CuPdPtSn [F-43m], under 5 GPa pressure by PBE => density of states within about 0.2 eV of the Fermi level 0.388 states/eV per atom, mean Fermi velocity 9.285 10⁵ m/s
Ti2HfCN2 [P3m1] by PBE => volume 10.6 Å³ per atom